tetragonal Heusler Rh$_2$MnSb
functional: MACE-MPA-0 (machine-learned potential)
shear modulus (Hill average): 50.34 GPa
Young's modulus (Hill average): 137.7 GPa
elastic constant C11: 232.6 GPa
elastic constant C12: 111.3 GPa
elastic constant C13: 168.4 GPa
elastic constant C33: 227.6 GPa

Tl$_3$Ti$_4$Ta in No. 65
functional: PET-OMat-S (machine-learned potential)
shear modulus (Hill average): 39.20 GPa
Young's modulus (Hill average): 105.4 GPa
highest zone-centre vibration of the computed cell: 242.7 cm⁻¹
Poisson's ratio (Hill average): 0.345
longitudinal speed of sound in a polycrystal: 3.933 km/s
transverse speed of sound in a polycrystal: 1.914 km/s

FeSbTe in No. 62
functional: PET-OMat-S (machine-learned potential)
remark: not the ground state
shear modulus (Hill average): 6.64 GPa
Young's modulus (Hill average): 18.60 GPa
highest zone-centre vibration of the computed cell: 219.6 cm⁻¹
Poisson's ratio (Hill average): 0.400
longitudinal speed of sound in a polycrystal: 2.631 km/s
transverse speed of sound in a polycrystal: 1.073 km/s

Mg$_6$Te$_5$Se in No. 12
functional: DFT-PBEsol
shear modulus (Hill average): 34.21 GPa
Young's modulus (Hill average): 84.05 GPa
highest zone-centre vibration of the computed cell: 289.0 cm⁻¹
energy of mixing from MgSe and MgTe in the Fm-3m structure: 13.00 meV/atom
Poisson's ratio (Hill average): 0.229
longitudinal speed of sound in a polycrystal: 4.495 km/s

Al$_3$TiAg$_3$Co in No. 3
functional: MACE-MPA-0 (machine-learned potential)
shear modulus (Hill average): 20.05 GPa
Young's modulus (Hill average): 56.67 GPa
highest zone-centre vibration of the computed cell: 303.6 cm⁻¹
Poisson's ratio (Hill average): 0.413
longitudinal speed of sound in a polycrystal: 4.466 km/s
transverse speed of sound in a polycrystal: 1.718 km/s

ordered Ga$_{0.2}$Al$_{0.8}$N in No. 82
functional: PET-MAD-S 1.6+D3(BJ) (machine-learned potential)
shear modulus (Hill average): 128.7 GPa
Young's modulus (Hill average): 317.2 GPa
elastic constant C11: 335.6 GPa
elastic constant C12: 107.8 GPa
elastic constant C13: 148.9 GPa
elastic constant C33: 296.0 GPa

BeMgPo$_2$ in No. 115
functional: PET-MAD-S 1.6 (machine-learned potential)
shear modulus (Hill average): 17.89 GPa
Young's modulus (Hill average): 46.26 GPa
Poisson's ratio (Hill average): 0.293
longitudinal speed of sound in a polycrystal: 3.160 km/s
transverse speed of sound in a polycrystal: 1.710 km/s
elastic Debye temperature: 181.6 K

Mn3Fe2Co2 in R3m
functional: MEAM (force field)
shear modulus (Hill average): 54.14 GPa
Young's modulus (Hill average): 146.7 GPa
elastic constant C11: 256.4 GPa
elastic constant C12: 128.6 GPa
elastic constant C13: 118.0 GPa
elastic constant C33: 274.0 GPa